Computed values

Formula & Case & Theory & Remark & Result \\
\hline
N2O adsorbed on Si(111), with one CH3 on each top Si atom & coverage 0.87 per nm², intact & r²SCAN+rVV10 & at best metastable, as a reacted form is lower in r2SCAN+rVV10 & adsorbate net charge from Bader analysis -0.01 e; vacuum level shift upon adsorption -0.01 eV \\
adsorbed SiClCH3 on Si-terminated CoSi2(111) & - & rev-vdW-DF2 & - & q$_{ads}$ (Bader) 0.15 e; work function change upon adsorption at one adsorbate per 1.12 nm² -0.24 eV; top harmonic vibrational frequency of the adsorbed species 3034 1/cm \\
CCH$_{2}$CH$_{2}$CHCCH$_{2}$CHC/Ir(211) & - & rev-vdW-DF2 & - & q$_{ads}$ (Bader) -0.75 e; work function change upon adsorption at one adsorbate per 1.09 nm² -1.02 eV; top harmonic vibrational frequency of the adsorbed species 3022 1/cm \\
SiMe3(NHSiMe3) adsorbed on amorphous Al2O3 with 7.2 OH per nm² & coverage 0.45 per nm², intact & r²SCAN+rVV10 & one small patch, and a learned potential made the glass; the surface is metastable, as it has a lower form & adsorbate net charge from Bader analysis 0.05 e; vacuum level shift upon adsorption -0.14 eV \\
InBr$_{3}$ adsorbate on the (101) surface of α-cristobalite SiO$_{2}$ with a single silanol coverage of 4.9 per nm² & associative (non-dissociative) adsorption at 0.61 nm⁻² & r²SCAN+rVV10 & - & adsorbate net charge from Bader analysis -0.02 e; vacuum level shift upon adsorption 0.34 eV \\
Rh adatom bearing a cyclic CCHCHCHCH ligand on Rh(211) & - & rev-vdW-DF2 & - & q$_{ads}$ (Bader) -0.23 e; work function change upon adsorption at one adsorbate per 1.07 nm² -0.56 eV; top harmonic vibrational frequency of the adsorbed species 3107 1/cm \\
PF$_{2}$/Co(0001) & - & rev-vdW-DF2 & - & q$_{ads}$ (Bader) -0.20 e; work function change upon adsorption at one adsorbate per 0.85 nm² 0.28 eV; top harmonic vibrational frequency of the adsorbed species 782 1/cm \\
NiCp adsorbed on Ni/Si-terminated NiSi(111) & - & rev-vdW-DF2 & - & q$_{ads}$ (Bader) -0.25 e; work function change upon adsorption at one adsorbate per 1.16 nm² -0.55 eV; top harmonic vibrational frequency of the adsorbed species 3154 1/cm \\
star-C4 adsorbed on Si-terminated MnP-type RhSi(011) (axes b < a < c) & star-C4: three bare carbon atoms around a fourth & rev-vdW-DF2 & - & q$_{ads}$ (Bader) -2.02 e; work function change upon adsorption at one adsorbate per 1.58 nm² 0.09 eV; top harmonic vibrational frequency of the adsorbed species 1263 1/cm \\
Ru(C2H5)(CO)2 adsorbed on Ru(10-11) & - & rev-vdW-DF2 & some starts fell apart, so it may be short-lived & q$_{ads}$ (Bader) -0.79 e; work function change upon adsorption at one adsorbate per 0.93 nm² -0.46 eV; top harmonic vibrational frequency of the adsorbed species 3091 1/cm \\
MoO(C$_{6}$H$_{6}$)/Mo(110) & - & rev-vdW-DF2 & - & q$_{ads}$ (Bader) -1.90 e; work function change upon adsorption at one adsorbate per 1.12 nm² -0.90 eV; top harmonic vibrational frequency of the adsorbed species 3070 1/cm \\
SiH3SiH2SiH2 adsorbed on Si-terminated Mo5Si3(110) & - & rev-vdW-DF2 & a bond is so stretched that an adsorbate may be little more than its pieces; some starts fell apart, so it may be short-lived & q$_{ads}$ (Bader) -0.39 e; work function change upon adsorption at one adsorbate per 1.01 nm² -0.28 eV; top harmonic vibrational frequency of the adsorbed species 2132 1/cm \\